Computed values

AlN(10-10), with one OH on each top Al and one H on each top N, after replacing 6.5 OH per nm² by F, reaction OH(surface) + HF(g) → F(surface) + H2O(g), 0.93 nm² supercell by r2SCAN+rVV10 (remark: not checked against measurements; the starting surface has a lower form) -> mean ΔE_rxn from zero up to this coverage -0.46 eV, mean reaction energy between 4.3 nm⁻² and this coverage -0.47 eV
gas-phase dissociative ionization e⁻ + isoprene → CH2CHCCH2⁺ + CH3 + 2 e⁻, parent molecule: 2-methyl-1,3-butadiene by PBE0-D3(BJ)//ωB97X-D3(BJ) -> thermochemical threshold at 0 K 11.29 eV
a-HfO2/a-SiO2 between TiN(001) electrodes with 1.7 extra O atoms per nm², Ti atom (bonded to 1 O at 1.89 Å and 6 N at 2.05 to 2.34 Å; bonded to the added O; 2.1 Å into the electrode from the electrode's outer plane against the amorphous HfO2) at interstitial O (3.2 Å into the electrode from the electrode's outer plane against the amorphous HfO2) in a stack by r2SCAN ΔSCF (remark: atoms' shifts narrowly missed their lab check; one small model of the interface) -> XPS binding-energy shift of Ti 2p from the same atom's defect-free value 0.28 eV
gaseous BF3(NCMe), name: (acetonitrile)trifluoroboron by ωB97M-V without VV10//ωB97X-D3(BJ) (remark: not checked against measurements) -> isotropic static electronic polarizability 6.89 Å3
H-covered diamond(111), reaction H* + H* → H2(g) (recombinative desorption) at two neighbouring top atoms (C-H and C-H), cell area 0.88 nm² by HSE06-D3(BJ)//r2SCAN+rVV10 (remark: not checked against measurements) -> reaction energy to the separated products 4.38 eV
Cl-covered Si(001)-2×1, reaction GeH4(g) + Cl* → H* + GeH3Cl(g) (exchange with a surface group; the two bonds swap partners) at a surface Si atom, 2.36 nm² cell by ωB97M-V//r2SCAN+rVV10 with a CCSD(T) cluster correction (remark: not checked against measurements) -> adsorption energy before reaction (negative if bound) -0.14 eV, ΔE_rxn from the separated reactants to the separated products 0.24 eV, energy of reaction from isolated reactants to adsorbed products, before any product desorbs 0.11 eV, energy cost of desorbing the gaseous product from the surface 0.13 eV
CoSi2 (No. 225), vacancy-mediated migration of lithium, occupying the Si lattice site, associated with a missing Si atom by r2SCAN meta-GGA -> q_Bader(Li) at the transition state 0.83 e, μ(Li) at the transition state 0.0 Bohr magnetons, transition-state relaxation volume -4.3 Å3, d_min(Li-Si) at the TS 2.43 angstrom, d_min(Li-Co) at the TS 2.53 angstrom
amorphous form of InGaZnO4, O atom (neighbours Ga at 1.90 Å (which has 5 O), In at 2.09 Å (6 O), In at 2.10 Å (5 O); 2.55 Å from the defect) at an O vacancy (charge +2; the missing O was bonded to 2 In and 1 Zn; nearest metals Zn at 2.1 Å, In at 2.2 Å, In at 2.4 Å, Ga at 3.1 Å and Ga at 3.4 Å) by HSE06 ΔSCF on r2SCAN geometries (remark: not checked against measurements; a learned potential made the glass; without the cell's charged background, about 0.2 eV higher per unit of positive charge) -> O 1s core-level binding energy shift relative to the O average in the defect-free film -0.10 eV
aqueous oxidation of the Si-Si bond of Si(OH)3-SiH3 (a cluster model of silicon) by H2O2 with F⁻, stepwise oxidation mechanism, with 3 additional explicit waters, etchant as a preformed complex at 1 M by PBE0-D3(BJ)/SMD//B3LYP-D4 (remark: this method missed its lab check; the change with temperature is unreliable) -> log10 k (Eyring, per bond, k in s⁻¹, 80 °C, 1 M preassociated etchant) 1.3
a-SiO2 (4.1 OH/nm²), reaction O-[C2H6ClSi]* + MoCl5 → O-MoCl4* + [C2H6ClSi]Cl at a full inhibitor layer of dichlorodimethylsilane (bound by SiMe2Cl2 + H* → SiC2H6Cl* + HCl; 2.8 per nm²), less one molecule per cell,, surface cell area 1.45 nm² by r2SCAN+rVV10 (remark: not checked against measurements; one patch of a glass that a learned potential made; the slab has a lower form) -> ΔE_rxn (separated reactants → adsorbed products) 0.12 eV, ΔE_rxn (separated reactants → separated products) -0.01 eV
gas-phase reaction Nb(OEt)5 + HF → NbF(OEt)4 + EtOH by ωB97M(2)//PBE0-D3(BJ) (remark: not checked against measurements; the reactants first form a complex; a lower saddle may have been missed; the barrier from the reactants' complex may be much higher) -> ΔH^‡ at 298 K for one step, referenced to isolated reactants -32.2 kJ mol⁻¹
Mo(110), with half a layer of O in threefold hollows (2×1), surface Mo atom (bonded to 10 Mo, and to Cl and Ti of the adsorbate; 1.1 Å below the adsorbate-free surface's top heavy atom) beside reacted TiCl4 (split into Cl2Ti (on Mo and O) and 2 × Cl (on Mo)), coverage 0.89 per nm² by r2SCAN ΔSCF on r2SCAN+rVV10 geometries (remark: its lab check passed, but had no case like this; other products may be lower) -> Mo 3d5/2 XPS peak position on a Fermi-referenced binding-energy scale calibrated with one measured line 227.82 eV, molybdenum 3d5/2 core-electron binding energy shift (ΔCEBE) from the same level in the substrate -0.08 eV, initial-state contribution to the Mo 3d5/2 core-level shift relative to the substrate peak 0.03 eV, final-state term of ΔEB(Mo 3d5/2) relative to the substrate peak -0.11 eV
Rb5Cd2Tl11 (No. 38), r2SCAN-relaxed structure, a < c < b by LAK + Boltzmann transport with a constant relaxation time (remark: the same calculation in r2SCAN missed its lab check on Hall coefficients for a constant mean free path; may not be converged; so anisotropic that a polycrystal's value can lie far from the mean) -> normal Hall coefficient at 295 K (low field along a, negative for n-type conduction) 83.4 ×10⁻¹⁰ m³/C, weak-field ordinary Hall coefficient at 295 K with the magnetic field along the b axis 34.6 ×10⁻¹⁰ m³/C, low-field ordinary Hall coefficient RH at 295 K for B ∥ c 43.5 ×10⁻¹⁰ m³/C, orientationally averaged weak-field ordinary Hall coefficient at 295 K 53.8 ×10⁻¹⁰ m³/C
gas-phase dissociation iPrCp⁻ → C8H10⁻ (SMILES CC(C)C1=CC=C[C]1) + H, parent molecule: isopropylcyclopentadienyl radical by ωB97M-V//ωB97X-D3(BJ) (remark: not checked against measurements) -> D(0 K) 4.90 eV
bare Cu(111), reaction [C4H9S]* + Zr(NMe2)4 → NMe2* + [C4H9S]Zr(NMe2)3 (Zr(NMe2)4 = tetrakis(dimethylamido)zirconium) at a full inhibitor layer of butanethiol (bound by BuSH → C4H9S* + ½ H2; 6.1 per nm²), less one molecule per cell,, 1.48 nm² cell, gas at 10 Pa by transition-state theory on r2SCAN+rVV10 (remark: not checked against measurements; a higher saddle may lie on the way; a surface atom is drawn up, over an unknown barrier; an inhibitor lifts off the surface, over an unknown barrier; from a constrained structure, not a true saddle; the true top may be higher; with estimated vibrations) -> log10 of the prefactor of the reaction from the adsorbed state in s⁻¹ at 250 °C 10.7, lg(k/s⁻¹) for the reaction starting from the adsorbed state, 250 °C -18.1
conversion of the ring species cyclo[C(CH2CH3)CH2CH2CH2CH]* to cyclo[C(CH2CH3)CH2CH2CHCH]* with release of H* onto Ni(111) by harmonic transition-state theory on RPBE//rev-vdW-DF2 (remark: the reactant is unbound in this method, so this means little) -> log₁₀ of the forward rate constant kf (s⁻¹) at 200 °C 10.6, log₁₀ of the forward rate constant kf (s⁻¹) at 300 °C 11.1, log₁₀ of the forward rate constant kf (s⁻¹) at 400 °C 11.4